At the r2SCAN ΔSCF on r2SCAN+rVV10 geometries level, a W atom (in Cl4W; bonded to 4 Cl, and to 3 Ru of the surface) of reacted WCl6 (split into Cl4W (on Ru) and 2 × Cl (on Ru)) on clean Ru(0001) (surface concentration Γ = 0.99 nm⁻²) (remark: its lab check passed, but had no case like this; its calibration, in a metal, may not carry over; other products may be lower; less sure for a transition metal in a compound) shows a core-level W 4f7/2 binding energy (from the Fermi level, calibrated to one measured line) of 32.16 eV.
According to HSE06 (partly with r2SCAN force constants) + T-matrix and Boltzmann transport, the point defect Na_Ga in beta-Ga2O3 (1×10²⁰ cm⁻³ neutral defects on octahedrally coordinated Ga sites, at 300 K within the relaxation time approximation) (remark: the same calculation in r2SCAN missed its lab check; rough, as an atom is too loosely held to be harmonic) has a phonon frequency (below which 50% of the heat is carried) of 2.4 THz and a phonon mean free path (below which 50% of the heat is carried) of 26 nm.
At the r2SCAN+rVV10 level, the reaction SiH2I2 → SiH2I* + I* (dissociative adsorption) on bare TiN(100) (1.16 nm² cell) (remark: its electronic state is in doubt) shows a Bader charge of the reacting Ti atom at the transition state of 1.87 e, a Bader charge of the reacting Si atom at the transition state of 1.38 e and a Bader charge of the reacting I atom at the transition state of -0.60 e.
At the rev-vdW-DF2 level, CoCl on Al/Co-terminated CoAl(110) with 6.6 preadsorbed Cl atoms/nm² (cell cross-section 0.91 nm^2) shows a net Bader charge on the adsorbate of -0.49 e, a work function change on adsorption of 0.56 eV and a highest harmonic wavenumber of the adsorbate of 434 cm-1.
At the r2SCAN+rVV10 level, a polar orthorhombic Hf0.5Zr0.5O2(001) thin film (space group Pca2_1) with silicon-terminated CoSi2(001) top and bottom electrodes shorted together (8 cation planes thick, ordered alloy, fluorite-type CoSi2 strained to fit the film, abrupt single-domain model, polarization counted from cubic fluorite, with 1/2 O removed and 1/2 F added for each outermost cation at its top interface, polarized away from the top interface) (remark: not checked against measurements; the electrode is strained by up to 5.1%) shows an out-of-plane polarization in the film's middle as a share of the bulk's of 105 %.
At the PBEsol on HSE06 geometries level, the Ca_Zr–F_O complex in monoclinic ZrO2 (charge 0, spin 1/2, on the O site with 3 Zr at a mean 2.09 Å, about C1 symmetry, nucleus: Ca with 1 F at 2.23 Å and 6 O at 2.26 to 2.40 Å, part of the defect, 2.36 Å from the atom with the most spin) (remark: this charge is never the stable one; the sign means little, as η is near 1) shows a quadrupole coupling eQVzz/h of ⁴³Ca of 2.89 MHz.
At the r2SCAN meta-GGA level, a Ga atom (bonded to 4 O and 1 H; to 4 O without the defect; 1.78 Å from the defect) at interstitial H (charge -1; as H on metal; nearest metals Zn at 1.7 Å, Ga at 1.8 Å, Zn at 2.2 Å, Zn at 3.0 Å and Zn at 3.1 Å) in amorphous Ga-Zn oxide (Ga:Zn = 1:5) (remark: such values missed their lab check; a learned potential made the glass; usually not the lowest form at this charge; the sign means little, as η is near 1) shows a quadrupole coupling C_Q of ⁷¹Ga of -6.7 MHz and a field-gradient asymmetry η of 0.98.
According to r2SCAN meta-GGA, the point defect P_Ge in alpha-quartz GeO2 (charge +1, C2 symmetry, local vibrational mode: the 8th highest of 9, in a phonon gap) has a share of the mode's kinetic energy (on an O 1.54 Å from the defect's P, the highest in share of 4 such) of 0.26, a share of the mode's kinetic energy (on an O 1.54 Å from the defect's P, the 2nd highest in share of 4 such) of 0.22, a share of the mode's kinetic energy (on the defect's P) of 0.12, a share of the mode's kinetic energy (on an O 1.54 Å from the defect's P, the 3rd highest in share of 4 such) of 0.10 and a share of the mode's kinetic energy (on an O 1.54 Å from the defect's P, the 4th highest in share of 4 such) of 0.08.
At the r2SCAN on r2SCAN+rVV10 geometries level, a freestanding HfO2 membrane with (011) faces and 8 cation layers, derived from the polar oIII polymorph (Pca2_1) (polar c axis, 1 × (3 O → 2 N) per 37 Å² cell on each surface) (remark: not checked against measurements; includes the effect of the field from its faces' net charge; the bare film is only metastable) shows an energy change from the bare film (per 3 O replaced by 2 N, taking up NH3 and giving off H2O, negative if favorable) of 4.129 eV.
According to HSE06 hybrid DFT, interstitial fluorine near the interface between amorphous Al2O3 and the underlying amorphous InGaZn4O7 (5.3 Å inside a-Al2O3 from interface 1, Al coordination number 2 (q = +1) and 1 (q = -1)) (remark: one site in one model; shallow levels aren't counted; includes a wider rearrangement of the stack; its depth differs with its charge) has a stable charge with the Fermi level at the VBM of amorphous InGaZn4O7 of 1 e and a stable charge with the Fermi level at the CBM of amorphous InGaZn4O7 of -1 e.
According to r2SCAN meta-GGA, Hf0.5Zr0.5O2 with the monoclinic P21/c structure, Sr acceptors on 3.12% of the cation sublattice, O-site vacancies (1.56%) providing charge compensation (epitaxially strained to the (111) plane of the polar phase at +1% biaxial strain, in its own lowest-energy orientation, single Zr16Hf15SrO63 SQS) (remark: not checked against measurements) has an energy relative to the polar Pca21 film of 27.6 meV per formula unit.
At the r2SCAN meta-GGA level, W at the Σ3 (112) symmetric tilt boundary with a [1-10] tilt axis in fcc iridium (solute in place of Ir, solute density per area 5.52 nm⁻²) (remark: the solute's site lies off the boundary plane) shows a shortest W-Ir distance of 2.64 Å, a shortest W-W distance of 2.72 Å, a Bader charge of the W solute of 1.16 e and an expansion normal to the boundary, relative to the clean one of 0.04 Å.
According to HSE06 hybrid DFT, Zn on Ca's site next to a vacancy of Ca in CaF2 (Fm-3m) (in the lowest form on its migration path) (remark: a rival form or path lies close; not checked against measurements) has a lowest principal value of the elastic dipole (positive if it expands the crystal) (charge -2, Fermi level at the valence band top) of 5.3 eV, a middle principal value of the elastic dipole (positive if it expands the crystal) (charge -2, Fermi level at the valence band top) of 7.1 eV and a highest principal value of the elastic dipole (positive if it expands the crystal) (charge -2, Fermi level at the valence band top) of 8.2 eV.
According to r2SCAN on r2SCAN+rVV10 geometries, a surface O atom (bonded to H and 2 Al, and to Al of the adsorbate; 0.1 Å above the adsorbate-free surface's top heavy atom) beside the adsorbed product of the step O-H* + O-AlBr2* → (O)2AlBr* + HBr (earlier: AlBr3 monomer binds at O-H and loses Br as HBr) on hydroxylated α-Al2O3(0001) surface with 15.3 bridging OH groups per nm² (surface concentration Γ = 0.73 nm⁻²) (remark: the product may have lower forms) has a Bader charge of O (ground state) of -1.52 e and a Bader charge of O (with the core hole, counting its charge) of -0.96 e.
According to HSE06 hybrid DFT, the point defect W_Ti in rutile TiO2 (P42/mnm, #136) (charge 0, spin 1, about Cs symmetry, nucleus: W with 6 O at 1.87 to 1.99 Å, part of the defect, 3.61 Å from the atom with the most spin) has a net spin on the atom (in its Voronoi cell) of 0.670 electrons, a net s spin on the atom (in its PAW sphere) of 0.056 electrons, a net p spin on the atom (in its PAW sphere) of 0.002 electrons, a net d spin on the atom (in its PAW sphere) of 0.662 electrons and a net f spin on the atom (in its PAW sphere) of 0.001 electrons.
At the ωB97M-V//ωB97X-D3(BJ) level, the pre-reactive complex for gas-phase ligand exchange between WH(O)Cl3 and BH3 to form WH2(O)Cl2 and BH2Cl (spin singlet) (remark: not checked against measurements) shows an enthalpy at 298 K relative to the separated reactants of -73.7 kJ/mol.